Calculated properties

r²SCAN+U predicts that tetragonal silver manganese oxide Ag₄Mn₃O₈ [P4₁2₁2, no. 92] (temperature: 300) has a relative weight of four-phonon processes in the scattering of heat-conducting phonons at room temperature (r2SCAN+U Boltzmann transport) of 11.9 % and a r2SCAN+U BTE phonon MFP at 50% thermal conductivity accumulation at room temperature of 1.1 nm. G0W0@r²SCAN, before the exciton gives orthorhombic lutetium(III) oxide [Pbcn, no. 60] a computed fundamental gap from G0W0 without electron–hole interaction of 6.33 eV. DFT-r2SCAN gives monoclinic magnesium platinum oxide MgPtO₃ [C2/m, no. 12] a heat of formation of -1.49 eV/atom. DFT-HSE06 predicts that orthorhombic HgLi₂Se₄Si [Pmn2₁, no. 31] has a computed electronic band gap of 2.40 eV.